First-principles data

According to DFT-LDA, a (001) film of HfNi (approximately 8 Å thick) has an average DOS within approximately ±0.2 eV of the Fermi level of 0.849 states/eV per atom. At the RPBE level, the (001) facet of MgPb [C2/m] (10.7-Å-thick slab) shows an average DOS within approximately ±0.2 eV of the Fermi level of 0.485 states/eV per atom. At the r2SCAN meta-GGA level, the (100) facet of NiIrSi<sub>2</sub> [Pmn2<sub>1</sub>] (6.9-Å-thick slab) shows an average DOS within approximately ±0.2 eV of the Fermi level of 0.484 states/eV per atom. At the WC level, AlBSb<sub>2</sub> [R3m] shows an average DOS within approximately ±0.2 eV of the Fermi level of 0.054 states/eV per atom. At the r2SCAN meta-GGA level, ε-Cu3Sb [Pmmn] shows an average DOS within approximately ±0.2 eV of the Fermi level of 0.261 states/eV per atom. At the DFT (PBE) level, a (010) film of CrMnAs2 (about 12 Å thick (on the ordered crystal's own axes)) shows an average DOS within approximately ±0.2 eV of the Fermi level of 0.681 states/eV per atom, an electron spin polarization in an energy window around E<sub>F</sub> of -6.27 % and a maximum local spin moment of 2.585 μB. According to DFT (PBEsol), the (110) facet of IrNi<sub>2</sub>Au [Pmmm] (4.3-Å-thick slab) has an average DOS within approximately ±0.2 eV of the Fermi level of 1.482 states/eV per atom, an electron spin polarization in an energy window around E<sub>F</sub> of -22.67 % and a maximum local spin moment of 0.809 μB. According to WC, CdPb [P-6m2] has an average DOS within approximately ±0.2 eV of the Fermi level of 0.452 states/eV per atom. At the DFT (PBE) level, TaNb<sub>2</sub>N<sub>3</sub> [Cm] (remark: doubtful) shows an average DOS within approximately ±0.2 eV of the Fermi level of 0.083 states/eV per atom. According to DFT (PBE), the (010) facet of Co<sub>4</sub>Pd [Immm] (7.1-Å-thick slab) has an average DOS within approximately ±0.2 eV of the Fermi level of 1.240 states/eV per atom, an electron spin polarization in an energy window around E<sub>F</sub> of -76.82 % and a maximum local spin moment of 1.901 μB. At the r2SCAN meta-GGA level, the (100) surface of ZrTiGe2Si2 [C2] (6.6 Å film) shows an average DOS within approximately ±0.2 eV of the Fermi level of 0.511 states/eV per atom. At the DFT-LDA level, TiPdSi<sub>2</sub> [P2<sub>1</sub>/m] shows an average DOS within approximately ±0.2 eV of the Fermi level of 0.361 states/eV per atom. At the r2SCAN meta-GGA level, GaAl<sub>2</sub>As<sub>3</sub> [Immm] shows an average DOS within approximately ±0.2 eV of the Fermi level of 0.436 states/eV per atom. At the DFT (PBEsol) level, Si4C [R3m] shows an average DOS within approximately ±0.2 eV of the Fermi level of 0.144 states/eV per atom. According to SCAN, the (001) surface of Al [Fm-3m] (10.1 Å film) (remark: doubtful: the k-mesh, or the interpolation on it, may be too coarse) has an average DOS within approximately ±0.2 eV of the Fermi level of 0.425 states/eV per atom. According to r2SCAN meta-GGA, the (001) surface of IrCoGeSi [P21] (4.7 Å film) has an average DOS within approximately ±0.2 eV of the Fermi level of 0.338 states/eV per atom. At the vdW-DF-cx level, rutile-type chromium dioxide shows an average DOS within approximately ±0.2 eV of the Fermi level of 0.234 states/eV per atom, an electron spin polarization in an energy window around E<sub>F</sub> of 100 % and a maximum local spin moment of 2.053 μB. At the PW91 level, the (001) surface of CrB-type VB [Cmcm] (7.4 Å film) shows an average DOS within approximately ±0.2 eV of the Fermi level of 0.431 states/eV per atom. At the DFT (PBEsol) level, Zr2TiN3 [P-3m1] shows an average DOS within approximately ±0.2 eV of the Fermi level of 0.337 states/eV per atom. According to r2SCAN meta-GGA, the (11-20) facet of ordered Zr<sub>0.5</sub>Ti<sub>0.5</sub>N [R-3m] (7.8-Å-thick slab) (remark: doubtful) has an average DOS within approximately ±0.2 eV of the Fermi level of 0.464 states/eV per atom. At the DFT (PBEsol) level, a (100) film of tantalum trialuminide (roughly 8 Å in thickness, outermost Al sites occupied by Ga) shows an average DOS within approximately ±0.2 eV of the Fermi level of 0.570 states/eV per atom. At the DFT (PBE) level, TiCoNiSi6 [I4mm] shows an average DOS within approximately ±0.2 eV of the Fermi level of 0.330 states/eV per atom. According to r2SCAN meta-GGA, CoCu<sub>2</sub> [Fm-3m] has an average DOS within approximately ±0.2 eV of the Fermi level of 0.383 states/eV per atom, a mean magnitude of the group velocity on the Fermi surface of 7.258 10⁵ m/s, an electron spin polarization in an energy window around E<sub>F</sub> of -28.92 % and a maximum local spin moment of 1.943 μB. According to DFT (PBE), a (10-11) film of magnesium (roughly 11 Å in thickness, outermost Mg sites occupied by Zn) has an average DOS within approximately ±0.2 eV of the Fermi level of 0.484 states/eV per atom. According to RPBE, the (110) facet of ordered NiGe<sub>0.5</sub>Si<sub>0.5</sub> [Pmm2] (6.9-Å-thick slab) has an average DOS within approximately ±0.2 eV of the Fermi level of 0.374 states/eV per atom. At the PBE+D3(BJ) level, a sheet of MoTe2 [P21/m] (1 layer) (remark: doubtful) shows an average DOS within approximately ±0.2 eV of the Fermi level of 0.258 states/eV per atom. According to DFT (PBE), the (11-20) facet of BaHfCCl [R3m] (5.4-Å-thick slab) has an average DOS within approximately ±0.2 eV of the Fermi level of 0.373 states/eV per atom. At the DFT (PBE) level, the (001) facet of face-centered cubic cobalt (3.5-Å-thick slab) shows an average DOS within approximately ±0.2 eV of the Fermi level of 1.152 states/eV per atom, an electron spin polarization in an energy window around E<sub>F</sub> of -72.95 % and a maximum local spin moment of 1.768 μB. At the DFT (PBEsol) level, the (001) facet of pyrite cobalt disulfide (10.8-Å-thick slab) shows an average DOS within approximately ±0.2 eV of the Fermi level of 0.501 states/eV per atom and a maximum local spin moment of 0.261 μB. At the AM05 level, the (11-20) surface of CaMg [R-3m] (7.4 Å film) shows an average DOS within approximately ±0.2 eV of the Fermi level of 1.045 states/eV per atom. According to DFT (PBE), the (001) facet of ZrSi2-type hafnium digermanide (5.6-Å-thick slab) has an average DOS within approximately ±0.2 eV of the Fermi level of 0.473 states/eV per atom. According to r2SCAN meta-GGA, the (110) facet of Sc<sub>2</sub>CN [P4/mmm] (6.9-Å-thick slab) has an average DOS within approximately ±0.2 eV of the Fermi level of 0.501 states/eV per atom.